Calculated properties

HSE06 on r²SCAN geometries run on amorphous phase of In-Ga-Zn-O with 2:1:3 cation stoichiometry, Zn atom (neighbours O at 1.93, 2.09 and 2.12 Å; H at 1.62 Å; nearest metal Zn at 2.94 Å; 1.62 Å from the defect) at an O vacancy holding two H (charge 0; as two H on metals; the missing O was bonded to 1 In, 1 Ga and 2 Zn; nearest metals Ga at 1.9 Å, Zn at 2.1 Å, Zn at 2.1 Å, In at 2.4 Å and Zn at 3.3 Å) (remark: such values missed their lab check; a learned potential made the glass) finished: ⁶⁷Zn quadrupole coupling constant (C_Q) = -28.2 MHz, electric-field-gradient (EFG) asymmetry η = 0.25
detailed balance with unit sticking on r²SCAN+rVV10//rev-vdW-DF2 run on SiCl₃OH adsorbed on the Si-terminated (101̄1) surface of hexagonal MoSi₂ (remark: the same calculation in rev-vdW-DF2 missed its lab check on binding energies) finished: desorption rate constant at 200 °C, log10(k/s⁻¹) = 11.3, desorption rate constant at 300 °C, log10(k/s⁻¹) = 12.1, desorption rate constant at 400 °C, log10(k/s⁻¹) = 12.7
ωB97M-V/C-PCM//B3LYP-D4 run on Ta-O bond breaking by acid hydrolysis (H₃O⁺, aqueous) in the TaO(OH)₂-OTaO(OH)₂ cluster model of Ta₂O₅, 4 additional explicit water molecules, 1 M etchant, hydrolysis (remark: this method missed its lab check; includes the metal's uptake of water; the metal may hold too few waters; forms with a further bridge, which can be much lower, were left out) finished: G_rel of the reactant complex (RC) at 25 °C, with the infinitely separated reactants set to zero = -124.7 kJ/mol, transition-state Gibbs energy with respect to the separated reactants (Ta–O scission, 25 °C) = -29.1 kJ/mol, ΔG of the product complex vs. separated reactants (25 °C) = -49.5 kJ/mol
r2SCAN run on Cs₂Cu₅Se₄ (cesium copper selenide) (space group No. 63), r²SCAN meta-GGA geometry, axes labelled b, c, a from longest to shortest finished: ρ₀λ product along a (constant mean free path approximation) = 19.4 ×10⁻¹⁶ Ω m², product of bulk resistivity and electron mean free path for current along b, with constant mean free path = 620 ×10⁻¹⁶ Ω m², product of bulk resistivity and electron mean free path for current along c, with constant mean free path = 154 ×10⁻¹⁶ Ω m², ρ×λ figure of merit (constant mean free path, from the isotropic average of the conductivity tensor) = 50.2 ×10⁻¹⁶ Ω m²
r2SCAN run on a-InGaO (In:Ga = 1:5), Ga atom (neighbours O at 1.84, 1.86, 1.86 and 1.89 Å; nearest metal Ga at 3.00 Å), quenched sample no. 2, free of defects (remark: not checked against measurements; a learned potential made the glass) finished: initial-state contribution to the Ga 1s binding energy shift from the average over Ga atoms in the defect-free film = 0.14 eV
HSE06 run on Si, complex of an O interstitial defect and Pt at a substitutional site, charge +1, spin 1/2, about Cs symmetry, nucleus: Si with 3 Si at 2.36 to 2.39 Å and 1 Pt at 2.37 Å, 2.37 Å from the atom with the most spin, mean of 2 alike (remark: probably depends on the cell's size) finished: spin-up minus spin-down electron count in the atom's Voronoi cell = 0.079 electrons, PAW-sphere s spin population of the atom = 0.002 electrons, p contribution to the site's PAW-sphere spin magnetisation = 0.025 electrons, d contribution to the site's PAW-sphere spin magnetisation = 0.004 electrons
optB88-vdW//rev-vdW-DF2 run on transfer of one hydrogen atom from a ligand of adsorbed Rh(acac)3 onto the Rh(111) surface to leave adsorbed Rh(CH₃C(O)CHC(CH₂)O)(acac)2, acac: acetylacetonate (remark: the same calculation in rev-vdW-DF2 missed its lab check) finished: barrier height from the adsorbed reactant to the transition state = 0.50 eV, ETS − E(gas-phase reactant) = -2.02 eV
rev-vdW-DF2 run on CO/Ti(0001), clean surface, molecularly adsorbed at 0.84 per nm² (remark: the program warned about an electronic state) finished: shortest adsorbate–surface C–Ti distance = 1.96 Å
HSE06 on r²SCAN geometries run on C (space group No. 227), Ge substituting for C at the (111) coherent twin boundary, charge state 0 (remark: not checked against measurements) finished: E_seg at the site nearest the fault plane, negative for binding = -0.303 eV
r²SCAN on r²SCAN+rVV10 geometries run on Mo(110) surface with a 1/2 ML (2×1) oxygen overlayer in threefold sites, surface Mo atom (bonded to 2 O and 10 Mo, and to N of the adsorbate; 1.0 Å below the adsorbate-free surface's top heavy atom) beside the adsorbed product of the step SiMe3(NMe2) → SiMe3* + NMe2*, adsorbate coverage of 0.89 per nm² (remark: the product may have lower forms) finished: ground-state q_Bader(Mo) = 0.83 e, Bader charge of Mo with the core hole (hole charge included) = 0.36 e
transition-state theory on r²SCAN+rVV10 run on bare (0001) face of ruthenium, tris(tert-butoxy)(hydroxy)silane adsorbed, at a gas pressure of 10 Pa, in a 1.01 nm² simulation cell (remark: crowded by its periodic images) finished: base-10 logarithm of the equilibrium fractional coverage of the intact adsorbate at 250 °C, without reactions = 0.0
HSE06 on r²SCAN+rVV10 geometries run on 180° polarization domain wall on (101̄0) in wurtzite-structure SiC, zigzag IDB*, -2% biaxial strain in the c-plane (remark: not checked against measurements; small changes of the gap are unreliable) finished: computed bandgap (of a single domain, on the supercell's k-mesh) = 2.97 eV, computed bandgap (with the walls, on the supercell's k-mesh) = 3.07 eV, VBM position relative to the single-domain VBM = -0.02 eV, CBM shift with respect to the single domain = 0.08 eV
rev-vdW-DF2//r²SCAN+rVV10 run on clean Si(001)-(2×1) with a top layer of As, reaction P (adatom) + As (top layer) → P (top layer) + As (adatom) (an adatom's exchange into the top layer), periodic surface cell, 2.36 nm² (remark: not checked against measurements) finished: reaction energy (negative = exothermic) = 0.65 eV, ΔE_rxn, product at the best site found = -0.25 eV
transition-state theory on rev-vdW-DF2//r²SCAN+rVV10 run on amorphous Si3N4 with 4.3 NH2 and 4.3 NH per nm², RuO4 adsorbed on a full inhibitor layer of CF3COOH (bound by CF3COOH + NH2* → C2O2F3* + NH3; 3.4 per nm²), 1.16 nm² cell (remark: not checked against measurements; one patch of a glass that a learned potential made; the slab has a lower form; with estimated vibrations) finished: Arrhenius activation energy Ea,des for desorption of the intact molecule, T = 250 °C = 0.28 eV, log10 of the molecular desorption rate constant in s⁻¹ at 150 °C = 12.0, log10 of the molecular desorption rate constant in s⁻¹ at 250 °C = 12.7, log10 of the molecular desorption rate constant in s⁻¹ at 350 °C = 13.1
r²SCAN+rVV10 with HSE06 band edges + a hydrogenic model with r²SCAN's band mass run on wurtzite CdSe (space group P63mc), interstitial Mg (remark: a lower state may be missing; spin-orbit coupling matters here, and is left out) finished: E(+/2+) - E_VBM = 1.52 eV, E_CBM - E(+/2+) = 0.07 eV, E(0/+) - E_VBM = 1.57 eV, E_CBM - E(0/+) = 0.02 eV
scalar-relativistic PBE0 run on isolated Br⁰–Pt⁰ atom pair, most stable electronic state found, E = 0 for the dissociated atoms (remark: not checked against measurements; lacks spin-orbit coupling, which matters here) finished: interaction potential at an internuclear distance of 1.1 Å = 135.9 eV, interaction potential at an internuclear distance of 1.2 Å = 84.11 eV, interaction potential at an internuclear distance of 1.3 Å = 51.81 eV, interaction potential at an internuclear distance of 1.4 Å = 31.33 eV, interaction potential at an internuclear distance of 1.5 Å = 18.21 eV, interaction potential at an internuclear distance of 1.6 Å = 9.783 eV
binary-encounter-Bethe (BEB) theory on Hartree-Fock orbitals with an ωB97M-V threshold run on gaseous CFClBr2, name: dibromochlorofluoromethane (remark: not checked against measurements) finished: total electron-impact ionization cross section at 12 eV = 0.199 Å², total electron-impact ionization cross section at 15 eV = 1.70 Å², total electron-impact ionization cross section at 20 eV = 4.55 Å², total electron-impact ionization cross section at 30 eV = 8.51 Å², total electron-impact ionization cross section at 50 eV = 11.8 Å², total electron-impact ionization cross section at 70 eV = 12.5 Å²
harmonic transition-state theory on RPBE//rev-vdW-DF2 run on *AlH(CH₃)₂F + *TiF₃ → *Al(CH₃)₂F + *TiHF₃ on Al-terminated Al₃Ti(110) finished: lg(kf/s⁻¹) at 200 °C, site-normalised, unit coverages = 9.0, lg(kf/s⁻¹) at 300 °C, site-normalised, unit coverages = 9.6, lg(kf/s⁻¹) at 400 °C, site-normalised, unit coverages = 10.1, common logarithm of the rate constant of the back reaction in s⁻¹ per site, at 300 °C and unit coverages = 8.1
HSE06 run on ferroelectric orthorhombic HfO₂, substitutional Ti impurity at the Hf site, most stable configuration of each charge state (remark: not checked against measurements) finished: V_rel (q = -2, EF = VBM) = 4.1 Å^3, V_rel (q = -2, EF = CBM) = 1.3 Å^3
scalar-relativistic r²SCAN run on isolated Ca⁰–Nb⁰ atom pair, most stable electronic state found, E = 0 for the dissociated atoms (remark: not checked against measurements) finished: interaction potential at an internuclear distance of 2 Å = 0.922 eV, interaction potential at an internuclear distance of 2.2 Å = -0.331 eV, interaction potential at an internuclear distance of 2.4 Å = -0.982 eV
r2SCAN run on amorphous In-Ga-Zn oxide (In:Ga:Zn = 1:1:2), Zn atom (with a share of the trapped electrons; neighbours O at 2.00, 2.18 and 2.19 Å; nearest metal In at 2.56 Å; 1.62 Å from the defect) at an O vacancy holding one H (charge -1; as H on metal; the missing O was bonded to 1 In and 2 Zn; nearest metals Zn at 1.6 Å, Zn at 1.9 Å, In at 2.0 Å, Zn at 3.0 Å and Zn at 3.1 Å) (remark: such values missed their lab check; a learned potential made the glass; it may ionize in a larger cell; metals trap two of the electrons, and in HSE06 such forms are almost never as stable as charge +1) finished: ⁶⁷Zn quadrupole coupling constant (C_Q) = -22.8 MHz, electric-field-gradient (EFG) asymmetry η = 0.78
r²SCAN ΔSCF run on amorphous In-Zn oxide (In:Zn = 5:1), O atom (neighbours Zn at 2.08 Å (which has 4 O), In at 2.09 Å (5 O), In at 2.17 Å (5 O), In at 2.37 Å (6 O)), defect-free, quenched sample 1 (remark: not checked against measurements; a learned potential made the glass) finished: O 1s core-level binding energy shift relative to the O average in the defect-free film = 0.49 eV
PBEsol ΔSCF on r²SCAN+rVV10 geometries run on clean RuAl(110) surface, S atom (in OS; bonded to O, and to 2 Ru of the surface) of reacted SOCl2 (split into OS (on Al and Ru) and 2 × Cl (on Al and Ru)), adsorbate coverage of 1.00 per nm² (remark: not checked against measurements; other products may be lower) finished: S 2p3/2 core-electron binding energy shift (ΔCEBE) relative to S attached to O and 2 Cl in an isolated SOCl₂ molecule, after adding the adsorbate-free slab's work function = -6.25 eV
HSE06 run on monoclinic ZrO2 (space group P21/c), Cu on Zr's site, charge 0, spin 1/2, about C1 symmetry, nucleus: Zr with 7 O at 2.08 to 2.18 Å, 2.08 Å from the atom with the most spin finished: spin-up minus spin-down electron count in the atom's Voronoi cell = -0.019 electrons, PAW-sphere s spin population of the atom = -0.003 electrons, p contribution to the site's PAW-sphere spin magnetisation = -0.001 electrons, d contribution to the site's PAW-sphere spin magnetisation = -0.015 electrons